diamond cubic silicon (Fd-3m, No. 227), substitutional Ge impurity paired with a substitutional Zn impurity, net spin 2 μB at charge 0 and 1 μB at charge -1 by DFT-HSE06 (remark: the spin is unsure; from an extrapolated curve; such values missed their lab check) -> relaxation energy (charge 0, from the geometry of charge -1) 0.11 eV, Huang Rhys factor (charge 0, from the geometry of charge -1) 5.0
low quartz (silica), Sn-on-Si substitution paired with a H interstitial, net spin 0 μB at charge +1 and 1 μB at charge 0 by DFT-r2SCAN (remark: such values missed their lab check) -> relaxation energy (charge +1, from the geometry of charge 0) 1.95 eV, Huang Rhys factor (charge +1, from the geometry of charge 0) 85, effective phonon energy (charge +1, along the +1/0 configuration coordinate) 20 meV, relaxation energy (charge 0, from the geometry of charge +1) 1.81 eV, Huang Rhys factor (charge 0, from the geometry of charge +1) 65, effective phonon energy (charge 0, along the +1/0 configuration coordinate) 24 meV
4H-silicon carbide (P6_3mc, No. 186), N-on-C substitution paired with a Si vacancy, on the hexagonal site of C and the quasi-cubic site of Si, net spin 2 μB at charge -1 and 1 μB at charge -2 by DFT-r2SCAN (remark: such values missed their lab check) -> relaxation energy (charge -1, from the geometry of charge -2) 0.29 eV, Huang Rhys factor (charge -1, from the geometry of charge -2) 3.9, effective phonon energy (charge -1, along the -1/-2 configuration coordinate) 63 meV, relaxation energy (charge -2, from the geometry of charge -1) 0.27 eV, Huang Rhys factor (charge -2, from the geometry of charge -1) 3.5, effective phonon energy (charge -2, along the -1/-2 configuration coordinate) 65 meV
2H-aluminum nitride, Ga-on-Al substitution paired with a N vacancy, net spin 0 μB at charge -1 and 1 μB at charge -2, in a metastable form at charge -1 by DFT-HSE06 (remark: a lower electronic state was found; such values missed their lab check) -> relaxation energy (charge -1, from the geometry of charge -2) 0.82 eV, Huang Rhys factor (charge -1, from the geometry of charge -2) 23, effective phonon energy (charge -1, along the -1/-2 configuration coordinate) 28 meV, relaxation energy (charge -2, from the geometry of charge -1) 0.88 eV, Huang Rhys factor (charge -2, from the geometry of charge -1) 22, effective phonon energy (charge -2, along the -1/-2 configuration coordinate) 35 meV
zincblende gallium arsenide (F-43m, No. 216), Si-on-As substitution paired with a Ga vacancy, net spin 0 μB at charge -2 and 1 μB at charge -3 by DFT-r2SCAN (remark: the pair isn't bound at some charges; such values missed their lab check) -> relaxation energy (charge -2, from the geometry of charge -3) 0.11 eV, Huang Rhys factor (charge -2, from the geometry of charge -3) 7.1, effective phonon energy (charge -2, along the -2/-3 configuration coordinate) 15 meV, relaxation energy (charge -3, from the geometry of charge -2) 0.13 eV, Huang Rhys factor (charge -3, from the geometry of charge -2) 7.9, effective phonon energy (charge -3, along the -2/-3 configuration coordinate) 15 meV
CaF2 (Fm-3m), vacancy of F, net spin 1 μB at charge 0 and 0 μB at charge -1 by DD-r²SCAN (remark: such values missed their lab check) -> relaxation energy (charge 0, from the geometry of charge -1) 1.34 eV, Huang Rhys factor (charge 0, from the geometry of charge -1) 30, effective phonon energy (charge 0, along the 0/-1 configuration coordinate) 38 meV, relaxation energy (charge -1, from the geometry of charge 0) 1.29 eV, Huang Rhys factor (charge -1, from the geometry of charge 0) 29, effective phonon energy (charge -1, along the 0/-1 configuration coordinate) 38 meV
c-boron arsenide, Cr-on-B substitution, net spin 2 μB at charge +1 and 3 μB at charge 0 by HISS (remark: may be a broken-symmetry spin state; such values missed their lab check) -> relaxation energy (charge +1, from the geometry of charge 0) 0.20 eV, Huang Rhys factor (charge +1, from the geometry of charge 0) 12, effective phonon energy (charge +1, along the +1/0 configuration coordinate) 16 meV, relaxation energy (charge 0, from the geometry of charge +1) 0.20 eV, Huang Rhys factor (charge 0, from the geometry of charge +1) 12, effective phonon energy (charge 0, along the +1/0 configuration coordinate) 16 meV
magnesium oxide (Fm-3m, No. 225), Au-on-Mg substitution, net spin 1 μB at charge +2 and 2 μB at charge +1 by HISS (remark: the spin is unsure; a lower electronic state was found; such values missed their lab check) -> relaxation energy (charge +2, from the geometry of charge +1) 1.58 eV, Huang Rhys factor (charge +2, from the geometry of charge +1) 22, effective phonon energy (charge +2, along the +2/+1 configuration coordinate) 68 meV, relaxation energy (charge +1, from the geometry of charge +2) 1.75 eV, Huang Rhys factor (charge +1, from the geometry of charge +2) 25, effective phonon energy (charge +1, along the +2/+1 configuration coordinate) 64 meV
monoclinic hafnium oxide (P2_1/c, No. 14), C-on-O substitution paired with an O vacancy, on the O site with 4 Hf neighbours at a mean 2.20 Å and the O site with 4 Hf neighbours at a mean 2.20 Å, net spin 1 μB at charge -1 and 0 μB at charge -2, in a metastable form at charge -1 by HISS (remark: such values missed their lab check) -> relaxation energy (charge -1, from the geometry of charge -2) 0.97 eV, Huang Rhys factor (charge -1, from the geometry of charge -2) 29, effective phonon energy (charge -1, along the -1/-2 configuration coordinate) 27 meV, relaxation energy (charge -2, from the geometry of charge -1) 0.94 eV, Huang Rhys factor (charge -2, from the geometry of charge -1) 28, effective phonon energy (charge -2, along the -1/-2 configuration coordinate) 27 meV
alpha-Al2O3 (R-3c), interstitial Pt, net spin 0 μB at charge 0 and 1 μB at charge -1, in a metastable form at charge 0 by DFT-r2SCAN (remark: one charge is never the lowest (negative U); such values missed their lab check) -> relaxation energy (charge 0, from the geometry of charge -1) 1.35 eV
monoclinic zirconia, Pb-on-Zr substitution, net spin 1 μB at charge -1 and 0 μB at charge -2 by DFT-HSE06 (remark: one charge is never the lowest (negative U); such values missed their lab check) -> relaxation energy (charge -1, from the geometry of charge -2) 0.98 eV, Huang Rhys factor (charge -1, from the geometry of charge -2) 18, effective phonon energy (charge -1, along the -1/-2 configuration coordinate) 48 meV, relaxation energy (charge -2, from the geometry of charge -1) 1.02 eV, Huang Rhys factor (charge -2, from the geometry of charge -1) 19, effective phonon energy (charge -2, along the -1/-2 configuration coordinate) 47 meV
β-gallium oxide (C2/m, No. 12), Pb-on-Ga substitution, on the Ga site with 6 O neighbours at a mean 2.00 Å, net spin 0 μB at charge +1 and 1 μB at charge 0 by DFT-HSE06 (remark: one charge is never the lowest (negative U); such values missed their lab check) -> relaxation energy (charge +1, from the geometry of charge 0) 1.25 eV, Huang Rhys factor (charge +1, from the geometry of charge 0) 28, effective phonon energy (charge +1, along the +1/0 configuration coordinate) 40 meV, effective phonon energy (charge 0, along the +1/0 configuration coordinate) 35 meV